DFT results

Calculations on CuHf (No. 221) with PBE yield an elastic stiffness coefficient c44 of 42.56 GPa, a Poisson's ratio from the Hill-averaged bulk and shear moduli of 0.409, a speed of sound (longitudinal, polycrystalline) of 3.705 km/s, a transverse wave speed c_T in a polycrystalline solid of 1.455 km/s and a Debye temperature from elastic wave velocities of 191.1 K.
Calculations on In5P4As (No. 160) (biaxial ε_∥ = -1.5%, (0001) plane) with GFN1-xTB (tight binding) yield an E_strained − E_unstrained of 4.348 meV/atom and a mean in-plane stress (negative in compression) of -1.737 GPa.
Calculations on Hf3Nb2O10 (I4/mmm) (+1.2% biaxial strain in the (001) plane) with r2SCAN+rVV10 (remark: doubtful: the average over energy may be far from the value at the Fermi level itself, and can even change the other way) yield a density of states within about 0.4 eV of the Fermi energy of 0.535 states/eV per atom.
Calculations on AlGa3In2N6 (No. 156) with GFN1-xTB (tight binding) yield a volume per atom of 14.2 Å³ per atom.
Calculations on NbBaS3 (No. 194) with LDA yield a density of states within about 0.2 eV of the Fermi energy of 0.322 states/eV per atom.
Calculations on TiMnO2Br2 (No. 25) with r2SCAN yield a max. atomic spin moment m_s of 4.444 μB.
Calculations on ScYN2 (No. 10) with WC yield a theoretical electronic band gap of 0.00 eV.
With PBE+U, we obtain for VAs3O9 (No. 9) a theoretical gap between occupied and unoccupied bands at the sampled k-points (may overestimate the band gap, reported as 0 below 0.1 eV) of 1.87 eV.
Calculations on GaCu2Ag (No. 123) with MACE-MPA-0 (machine-learned potential) (remark: doubtful: it relaxed to a cell whose proportions differ from the given one's by over 8%) yield a volume per atom of 14.3 Å³ per atom.
With PBE, we obtain for Pb3STe2 (No. 139) (+1.6% (001) biaxial strain, out-of-plane dimension fixed) an E_strained − E_unstrained of 5.459 meV/atom and a mean in-plane stress (negative in compression) of 1.617 GPa.
With PET-OMat-S (machine-learned potential), we obtain for B8 magnesium telluride an incompressibility of 46 GPa.
With SevenNet-l3i5 (machine-learned potential), we obtain for MoCrC2 (No. 25) a ΔH_f of -0.02 eV atom⁻¹.
Calculations on FeLuSr2O5 (No. 46) with PBE+U yield a max. atomic spin moment m_s of 4.160 μB.
Calculations on a sheet of Cd2AsI with PBE+D3(BJ) yield a theoretical electronic band gap of 0.28 eV.
Calculations on an ultrathin sheet of lead monoxide (lattice parameters set to SnO values) with r2SCAN yield an avg. NN distance r_NN of 2.220 angstrom and a vertical distance between the top and bottom atoms of 2.702 angstrom.
Calculations on HfTiO4 (C2/m) (+1.6% biaxial strain in the (001) plane) with PBEsol yield a mean in-plane stress (negative in compression) of 4.612 GPa.
Calculations on Te3MoO12 (No. 148) with optB88-vdW yield a volume per atom of 13.0 Å³ per atom.
With RPBE, we obtain for NbTaC2 (No. 174) (at 7.5 GPa) a volume per atom of 12.0 Å³ per atom.
Calculations on Cu2NiTi3S8 (R-3m) (+1.6% biaxial strain in the (0001) plane) with PBE yield a magnetization M of 0.11 μ_B/atom.
Calculations on Li2AuTl (F-43m) with WC yield a density of states within about 0.2 eV of the Fermi energy of 0.302 states/eV per atom and an average band velocity magnitude at E_F of 10.38 10⁵ m/s.
With GW (G0W0@PBE), we obtain for SnSi3O8 (C2) a theoretical electronic band gap of 6.62 eV.
With LDA, we obtain for Ta2NbTi2C5 (No. 160) (-2% [1-100] uniaxial strain) a theoretical electronic band gap of 0.00 eV.
With HSE06, we obtain for 6R-lead diiodide a theoretical direct band gap of 2.797 eV. As measured, PbI2 (2H, P-3m1) has a band gap of 2.53 eV.
Calculations on laurite (ruthenium disulphide) with PBEsol yield a volumetric mass density of 6.321 g/cm³, an avg. NN distance r_NN of 2.243 angstrom, a lattice parameter a of 5.578 angstrom and a ⟨d_NN⟩ (S site, 4-fold coordination) of 2.300 angstrom. In the lab, it shows a density of 6.248 g/cm³ (laurite, X-ray density) and a = 5.57 Å (laurite, artificial crystals, X-ray diffraction).
With WC, we obtain for InZnMn6C2 (No. 123) a magnetization M of 0.97 μ_B/atom.
With PBEsol, we obtain for Ni8MoV3 (No. 12) (under +2.4% shear between [001] and [010]) a density of states within about 0.4 eV of the Fermi energy of 0.805 states/eV per atom, an E_strained − E_unstrained of 2.943 meV/atom and a shear stress component of 3.518 GPa.
With PET-OMat-S (machine-learned potential), we obtain for fluorite-type In2Au a lowest q = 0 optical phonon frequency ν_opt (minus sign if imaginary) of 108.3 cm^-1.
Calculations on ZnCa4O5 (No. 139) (+1.6% [001] uniaxial strain) with PBE yield a strain averaged over the two transverse directions of -0.389 %.
Calculations on Cd6Hg2S3Se5 (R3m) with PBEsol yield a volumetric mass density of 7.580 g/cm³, an avg. NN distance r_NN of 2.758 angstrom, a lattice parameter a of 3.922 angstrom, a lattice parameter c of 77.30 angstrom and a ⟨d_NN⟩ (Hg site, 6-fold coordination) of 2.794 angstrom.
Calculations on FeLi6Cl8 Suzuki phase with PBE yield a ΔH_f of -1.61 eV atom⁻¹.
Calculations on cubic SrTiO3 (Pm-3m) (-1% uniaxial strain along [001]) with PBE yield an E_strained − E_unstrained of 1.142 meV/atom and a stress along the uniaxial loading direction (positive for tension) of -2.827 GPa.
Calculations on NbW3S4Se4 (No. 156) with optB88-vdW yield a theoretical electronic band gap of 0.00 eV.